Simulation summary

[r²SCAN+rVV10] wurtzite GaN with Ca on 16.7% of the cation sites and Hf on 16.7% of the cation sites, stress-free, one quasi-random Ga32Ca8Hf8N48 cell (remark: not checked against measurements): squared thickness-mode coupling factor k_t² = 7.1 %
[harmonic transition-state theory on rev-vdW-DF2] the reaction CH3CHC* → CH2CHC* + H* on Co(0001) (remark: this method missed its lab check on barriers): log₁₀ of the forward rate constant kf (s⁻¹) at 200 °C = 5.1, log₁₀ of the forward rate constant kf (s⁻¹) at 300 °C = 6.4, log₁₀ of the forward rate constant kf (s⁻¹) at 400 °C = 7.4, log10 kb (s⁻¹ per site, unit coverages) at 300 °C = 5.7